DFT results

Task: estimate the DFT-PBEsol result for F at the O position (F_O) in rutile vanadium dioxide [P4_2/mnm] (with 25% fluorine).
Answer: mean density of states in a window of roughly ±0.4 eV centred on E_F 0.466 states/eV per atom, electron spin polarization in an energy window around E_F 92.43 %, net spin magnetisation per cell 3 μ_B and maximum atom-resolved spin moment 1.220 μ_B